compound	case	theory	remark	lower limit of the base-10 logarithm of the rate of uptake on TiN(100) relative to that on SiO₂ at 150 °C	upper limit of log10 of the uptake rate on TiN(100) over that on SiO₂ at 150 °C
adsorbate-free TiN(100) paired with non-crystalline SiO₂ bearing 4.1 OH per square nanometre	initial uptake of bis(acetylacetonato)dicarbonylruthenium with no inhibitor, precursor at 10 Pa	transition-state theory on optB88-vdW//r2SCAN+rVV10 (no better than guessing on published processes)	r2SCAN+rVV10 missed its lab check on sticking probabilities; first steps on ideal surfaces, not a film's selectivity; one patch of a glass that a learned potential made; the limits are for a further step that takes 1 s or no time; the slab has a lower form; this approach missed its lab check on selectivity; uptake on SiO2 is rough; uptake on TiN(100) may be too high	0.0	7.6